We ran RPBE ΔSCF on r²SCAN+rVV10 geometries on a surface Al atom (bonded to 9 Al, and to Cl of the adsorbate; 0.2 Å above the adsorbate-free surface's top heavy atom) beside the adsorbed product of the step AlCl3 → AlCl2* + Cl* on bare Al(111) (coverage 0.91 per nm²) (remark: its lab check passed, but had no case like this; the product may have lower forms) and found that its core-level Al 2p3/2 binding energy (from the Fermi level, calibrated to one measured line) is 73.08 eV and its core-level Al 2p3/2 binding-energy shift (relative to the substrate's own line) is 0.43 eV.
We ran PBEsol ΔSCF on r²SCAN+rVV10 geometries on a surface Al atom (bonded to 3 O, and to F of the adsorbate; 1.7 Å below the adsorbate-free surface's top heavy atom) beside reacted HF (split into F (on Al) and H2O (with OH from the slab, with no bond to the surface)) on hydroxylated α-Al2O3(0001) surface with 5.1 terminal and 5.1 bridging OH groups per nm² (adsorption density 0.73 nm⁻²) (remark: its lab check passed, but had no case like this; its calibration, in a metal, may not carry over; other products may be lower) and found that its core-level Al 2p3/2 binding energy (from the vacuum level of the adsorbate-free surface, calibrated to one measured line) is 79.71 eV.
When a surface Al atom (bonded to 3 N, and to F of the adsorbate; 0.1 Å above the adsorbate-free surface's top heavy atom; one of 2 alike) beside reacted BF3 (split into BF2 (on Al and N) and F (on Al)) on clean AlN(10-10) (adsorption density 1.08 nm⁻²) is calculated with r²SCAN ΔSCF on r²SCAN+rVV10 geometries (remark: its lab check passed, but had no case like this; its calibration, in a metal, may not carry over; other products may be lower), the core-level Al 2p3/2 binding energy (from the vacuum level of the adsorbate-free surface, calibrated to one measured line) is 78.46 eV.